Calculated properties

Within r2SCAN+U, W₅O₁₁(PO₄)₂ (space group No. 4) is found to have a mean Bader basin volume (W) of 8.9 Å³, a mean Bader basin volume (P) of 2.7 Å³ and a mean Bader basin volume (O) of 15.3 Å³.

Within r2SCAN, C14 LuMg2 (space group P63/mmc) is found to have a mean Bader basin volume (Lu) of 25.5 Å³ and a mean Bader basin volume (Mg) of 18.0 Å³.

BaCa6Mg6 (space group Immm) was studied in r2SCAN, where its mean Bader basin volume (Ba) equals 37.7 Å³, its mean Bader basin volume (Ca) equals 21.1 Å³ and its mean Bader basin volume (Mg) equals 46.8 Å³.

GdCo₁₂B₆ (space group No. 166) was studied in r2SCAN, where its mean Bader basin volume (Gd) equals 16.1 Å³, its mean Bader basin volume (Co) equals 10.3 Å³ and its mean Bader basin volume (B) equals 7.8 Å³.